{"compound": "monoclinic ScCuNaCl6", "space_group": "C2, #5", "method": "DFT-HSE06", "computed smallest direct gap [eV]": 2.97}
{"compound": "Ba3EuNb2O9", "space_group": "P-3m1", "method": "DFT-HSE06", "computed smallest direct gap [eV]": 0.47}